Calculated properties

Calculations on CF3COOH adsorbed on bare β-Mo2N(001) (coverage 0.69 per nm², intact) with rev-vdW-DF2 (remark: the surface is metastable, as it has a lower form) yield a shortest bond from adsorbate O to surface Mo of 2.04 Å. Calculations on tBuOH adsorbed on bare Mo(110) (adsorbed as the whole molecule, 0.89 per square nanometre) with vdW-DF2 yield a shortest bond from adsorbate O to surface Mo of 2.51 Å.